Calculated properties

transition-state theory on HSE06-D3(BJ)//r²SCAN+rVV10 predicts that (ethylcyclopentadienyl)(pyrrolyl)ruthenium adsorbed on a full inhibitor layer of acetylacetone (enol) (bound by Hacac + NH2* → C5H7O2* + NH3; 3.4 per nm²), less one molecule per cell, on a-Si3N4 slab terminated by NH2 (4.3 nm⁻²) and NH (4.3 nm⁻²) (surface cell area 1.16 nm²) (remark: not checked against measurements; one patch of a glass that a learned potential made; the slab has a lower form; with estimated vibrations) has an activation energy for molecular desorption from the Arrhenius equation at 250 °C of 0.70 eV, a base-10 logarithm of the rate constant for desorption of the intact molecule in s⁻¹ at 150 °C of 9.6, a base-10 logarithm of the rate constant for desorption of the intact molecule in s⁻¹ at 250 °C of 11.2 and a base-10 logarithm of the rate constant for desorption of the intact molecule in s⁻¹ at 350 °C of 12.3.

transition-state theory on optB88-vdW//r²SCAN+rVV10 gives bis(ethylcyclopentadienyl)ruthenium adsorbed on a full inhibitor layer of ethanol (bound by EtOH → C2H5O* + ½ H2; 6.7 per nm²), less one molecule per cell, on clean TiN(100) surface (surface cell area 1.78 nm²) (remark: not checked against measurements; its electronic state is in doubt; with estimated vibrations) an activation energy for molecular desorption from the Arrhenius equation at 250 °C of 0.80 eV, a base-10 logarithm of the rate constant for desorption of the intact molecule in s⁻¹ at 150 °C of 8.7, a base-10 logarithm of the rate constant for desorption of the intact molecule in s⁻¹ at 250 °C of 10.6 and a base-10 logarithm of the rate constant for desorption of the intact molecule in s⁻¹ at 350 °C of 11.8.

transition-state theory on optB88-vdW//r²SCAN+rVV10 predicts that dichlorobis(cyclopentadienyl)hafnium adsorbed on a full inhibitor layer of (dimethylamino)trimethylsilane (bound by SiMe3(NMe2) → SiC5H14N* + ½ H2; 1.9 per nm²), less one molecule per cell, on bare Ru(0001) slab (surface cell area 1.57 nm²) (remark: not checked against measurements; with estimated vibrations) has an activation energy for molecular desorption from the Arrhenius equation at 250 °C of 1.56 eV, a base-10 logarithm of the rate constant for desorption of the intact molecule in s⁻¹ at 150 °C of 0.5, a base-10 logarithm of the rate constant for desorption of the intact molecule in s⁻¹ at 250 °C of 4.1 and a base-10 logarithm of the rate constant for desorption of the intact molecule in s⁻¹ at 350 °C of 6.5.

transition-state theory on optB88-vdW//r²SCAN+rVV10 predicts that dicarbonyl(methylcyclopentadienyl)(nitrosyl)molybdenum adsorbed on a full inhibitor layer of butanethiol (bound by BuSH → C4H9* + S* + ½ H2; 2.7 per nm²) on bare W(110) slab (surface cell area 1.48 nm²) (remark: not checked against measurements; with estimated vibrations) has an activation energy for molecular desorption from the Arrhenius equation at 250 °C of 0.83 eV, a base-10 logarithm of the rate constant for desorption of the intact molecule in s⁻¹ at 150 °C of 8.0, a base-10 logarithm of the rate constant for desorption of the intact molecule in s⁻¹ at 250 °C of 9.9 and a base-10 logarithm of the rate constant for desorption of the intact molecule in s⁻¹ at 350 °C of 11.2.

transition-state theory on optB88-vdW//r²SCAN+rVV10 predicts that butylphosphonic acid adsorbed on amorphous SiO2 with 4.1 OH per nm² (1.45 nm² cell) (remark: not checked against measurements; one patch of a glass that a learned potential made; the slab has a lower form) has an activation energy for molecular desorption from the Arrhenius equation at 250 °C of 1.65 eV, a base-10 logarithm of the rate constant for desorption of the intact molecule in s⁻¹ at 150 °C of 1.0, a base-10 logarithm of the rate constant for desorption of the intact molecule in s⁻¹ at 250 °C of 4.8, a base-10 logarithm of the rate constant for desorption of the intact molecule in s⁻¹ at 350 °C of 7.3 and a base-10 logarithm of the rate constant for desorption of the intact molecule in s⁻¹ at 450 °C of 9.1.

transition-state theory on rev-vdW-DF2//r²SCAN+rVV10 gives (ethylcyclopentadienyl)(pyrrolyl)ruthenium adsorbed on a-HfO2 (6.7 OH/nm²) (surface cell area 1.19 nm²) (remark: not checked against measurements; one patch of a glass that a learned potential made) an activation energy for molecular desorption from the Arrhenius equation at 250 °C of 1.49 eV, a base-10 logarithm of the rate constant for desorption of the intact molecule in s⁻¹ at 150 °C of 0.9, a base-10 logarithm of the rate constant for desorption of the intact molecule in s⁻¹ at 250 °C of 4.3, a base-10 logarithm of the rate constant for desorption of the intact molecule in s⁻¹ at 350 °C of 6.6 and a base-10 logarithm of the rate constant for desorption of the intact molecule in s⁻¹ at 450 °C of 8.2.

transition-state theory on optB88-vdW//r²SCAN+rVV10 predicts that H2 adsorbed on a full inhibitor layer of methoxytrimethylsilane (bound by SiMe3(OMe) → SiC4H11O* + ½ H2; 2.6 per nm²) on bare Mo(110) slab (surface cell area 1.54 nm²) (remark: r2SCAN+rVV10 missed its lab check on layers' densities and losses; the adsorbed molecule has a nearly broken bond) has an activation energy for molecular desorption from the Arrhenius equation at 250 °C of 0.31 eV, a base-10 logarithm of the rate constant for desorption of the intact molecule in s⁻¹ at 150 °C of 10.9, a base-10 logarithm of the rate constant for desorption of the intact molecule in s⁻¹ at 250 °C of 11.6, a base-10 logarithm of the rate constant for desorption of the intact molecule in s⁻¹ at 350 °C of 12.1 and a base-10 logarithm of the rate constant for desorption of the intact molecule in s⁻¹ at 450 °C of 12.4.

transition-state theory on ωB97M-V//r²SCAN+rVV10 predicts that Mo(CO)6 adsorbed on a full inhibitor layer of butanoic acid (bound by nPrCOOH + OH* → C4H7O2* + H2O; 4.5 per nm²) on a-Al2O3 (7.2 OH/nm²) (surface cell area 1.11 nm²) (remark: not checked against measurements; one patch of a glass that a learned potential made; the slab has a lower form; with estimated vibrations) has an activation energy for molecular desorption from the Arrhenius equation at 250 °C of 0.42 eV, a base-10 logarithm of the rate constant for desorption of the intact molecule in s⁻¹ at 150 °C of 11.3, a base-10 logarithm of the rate constant for desorption of the intact molecule in s⁻¹ at 250 °C of 12.3 and a base-10 logarithm of the rate constant for desorption of the intact molecule in s⁻¹ at 350 °C of 13.0.

transition-state theory on ωB97M-V//r²SCAN+rVV10 predicts that butanethiol adsorbed on amorphous Si2N2O with surface coverages of 1.7 nm⁻² for NH2, 3.4 nm⁻² for OH and 3.4 nm⁻² for NH (surface cell area 1.18 nm²) (remark: not checked against measurements; one patch of a glass that a learned potential made; the slab has a lower form) has an activation energy for molecular desorption from the Arrhenius equation at 250 °C of 0.62 eV, a base-10 logarithm of the rate constant for desorption of the intact molecule in s⁻¹ at 150 °C of 9.6, a base-10 logarithm of the rate constant for desorption of the intact molecule in s⁻¹ at 250 °C of 11.1, a base-10 logarithm of the rate constant for desorption of the intact molecule in s⁻¹ at 350 °C of 12.0 and a base-10 logarithm of the rate constant for desorption of the intact molecule in s⁻¹ at 450 °C of 12.7.

transition-state theory on optB88-vdW//r²SCAN+rVV10 gives acetic acid adsorbed on amorphous WO3 with 4.1 OH per nm² (a model of tungsten's native oxide) (1.46 nm² cell) (remark: not checked against measurements; one patch of a glass that a learned potential made) an activation energy for molecular desorption from the Arrhenius equation at 250 °C of 1.10 eV, a base-10 logarithm of the rate constant for desorption of the intact molecule in s⁻¹ at 150 °C of 4.6, a base-10 logarithm of the rate constant for desorption of the intact molecule in s⁻¹ at 250 °C of 7.1, a base-10 logarithm of the rate constant for desorption of the intact molecule in s⁻¹ at 350 °C of 8.8 and a base-10 logarithm of the rate constant for desorption of the intact molecule in s⁻¹ at 450 °C of 10.0.

transition-state theory on rev-vdW-DF2//r²SCAN+rVV10 gives RuO4 adsorbed on a full inhibitor layer of butylamine (bound by BuNH2 → C4H10N* + ½ H2; 6.1 per nm²) on bare Cu(111) slab (surface cell area 1.48 nm²) (remark: not checked against measurements; it binds more strongly between the inhibitors; the adsorbed precursor is ionized, so this holds only at about one per cell; with estimated vibrations) an activation energy for molecular desorption from the Arrhenius equation at 250 °C of 0.62 eV, a base-10 logarithm of the rate constant for desorption of the intact molecule in s⁻¹ at 150 °C of 8.0, a base-10 logarithm of the rate constant for desorption of the intact molecule in s⁻¹ at 250 °C of 9.4 and a base-10 logarithm of the rate constant for desorption of the intact molecule in s⁻¹ at 350 °C of 10.4.

transition-state theory on rev-vdW-DF2//r²SCAN+rVV10 gives B2H6 adsorbed on adsorbate-free Ge(100) with p(2×2) dimer buckling (surface cell area 1.28 nm²) (remark: this method missed its lab check on desorption) an activation energy for molecular desorption from the Arrhenius equation at 250 °C of 0.23 eV, a base-10 logarithm of the rate constant for desorption of the intact molecule in s⁻¹ at 150 °C of 12.0, a base-10 logarithm of the rate constant for desorption of the intact molecule in s⁻¹ at 250 °C of 12.5, a base-10 logarithm of the rate constant for desorption of the intact molecule in s⁻¹ at 350 °C of 12.9 and a base-10 logarithm of the rate constant for desorption of the intact molecule in s⁻¹ at 450 °C of 13.1.

transition-state theory on optB88-vdW//r²SCAN+rVV10 gives bis(acetylacetonato)dioxomolybdenum adsorbed on AlN(0001) surface terminated by NH2 on three quarters of the top Al and by NH3 on the remaining quarter (surface cell area 1.00 nm²) (remark: not checked against measurements; crowded by its periodic images; the polar slab has an unscreened field) an activation energy for molecular desorption from the Arrhenius equation at 250 °C of 1.12 eV, a base-10 logarithm of the rate constant for desorption of the intact molecule in s⁻¹ at 150 °C of 5.7, a base-10 logarithm of the rate constant for desorption of the intact molecule in s⁻¹ at 250 °C of 8.3, a base-10 logarithm of the rate constant for desorption of the intact molecule in s⁻¹ at 350 °C of 10.0 and a base-10 logarithm of the rate constant for desorption of the intact molecule in s⁻¹ at 450 °C of 11.2.